DFT results

Crystal	System	Theory	Remark	Result
vacuum-separated ZrO2 (111) slab containing 8 cation planes and constructed from the nonpolar orthorhombic structure (space group Pbcn)	hkl relative to a 5.0 Å × 5.6 Å × 5.2 Å cell, unpassivated	PBEsol on r2SCAN+rVV10 geometries	not checked against measurements; the Pbcn crystal isn't quite a minimum; it may have no barrier to the lower form; only metastable	surface energy γ (mean of both faces) 1.2 J/m2; relative energy with the bulk monoclinic (P21/c) phase set to zero 392.6 meV per cation; absolute vacuum-level difference between the two surfaces 0.01 eV
vacuum-separated HfO2 (010) slab containing 2 cation planes and constructed from the nonpolar orthorhombic structure (space group Pbcn)	hkl relative to a 4.9 Å × 5.7 Å × 5.2 Å cell, unpassivated	HSE06 on r2SCAN+rVV10 geometries	not checked against measurements	surface energy γ (mean of both faces) 1.4 J/m2; relative energy with the bulk monoclinic (P21/c) phase set to zero 1143.3 meV per cation; parent-crystal ΔE vs. bulk monoclinic (P21/c) 65.5 meV per cation; absolute vacuum-level difference between the two surfaces 0.00 eV